| Compound | System | Functional | Remark | O 1s XPS binding energy shift (initial-state approximation) referenced to the mean of all O sites in the defect-free film [eV] | Initial-state O 1s core-level shift (CLS) from the same atom's binding energy in the pristine structure [eV] |
|---|---|---|---|---|---|
| In-Ga-O in the amorphous phase (In:Ga at. ratio 1:5) | O atom (bonded to 1 In and 2 Ga; 2.84 Å from the defect) at interstitial H (charge -1; as H on metal; nearest metals Ga at 1.6 Å, In at 2.0 Å, In at 3.3 Å, Ga at 3.4 Å and Ga at 3.5 Å) | DFT (r2SCAN) | not checked against measurements; a learned potential made the glass; usually not the lowest form at this charge; without the cell's charged background, about 0.2 eV higher per unit of positive charge; with the core hole its sign may differ | 0.09 | -0.06 |
| Ga-Zn-O in the amorphous phase (Ga:Zn at. ratio 1:1) | O atom (bonded to 1 Ga and 3 Zn; to 1 Ga and 2 Zn without the defect; 3.09 Å from the defect) at interstitial H (charge -1; as H on metal; nearest metals Zn at 1.7 Å, Ga at 1.8 Å, Zn at 3.1 Å, Zn at 3.2 Å and Ga at 3.2 Å) | DFT (r2SCAN) | not checked against measurements; a learned potential made the glass; usually not the lowest form at this charge; without the cell's charged background, about 0.2 eV higher per unit of positive charge; with the core hole its sign may differ | -0.44 | -0.11 |
| amorphous 1:4:1 indium-gallium-zinc oxide | O atom (bonded to 2 In, 1 Ga and 1 Zn; 3.10 Å from the defect) at interstitial H (charge -1; as a hydroxyl; nearest metals Ga at 2.3 Å, Ga at 2.5 Å, Ga at 2.5 Å, Ga at 2.9 Å and In at 3.3 Å) | DFT (r2SCAN) | not checked against measurements; a learned potential made the glass; metals trap two of the electrons, and in HSE06 such forms are almost never as stable as charge +1; includes a lasting rearrangement of the glass; without the cell's charged background, about 0.2 eV higher per unit of positive charge; with the core hole its sign may differ | -0.14 | 0.24 |
| low-density amorphous InGaZnO4 (5.24 g/cm³) | O atom (bonded to 1 Ga and 2 Zn; 2.79 Å from the defect) at an O vacancy (charge 0; the missing O was bonded to 2 Ga and 1 Zn; nearest metals Ga at 1.3 Å, Ga at 1.5 Å, Zn at 3.1 Å, Ga at 3.9 Å and In at 3.9 Å) | DFT (r2SCAN) | not checked against measurements; a learned potential made the glass; with the core hole its sign may differ | -0.76 | 0.18 |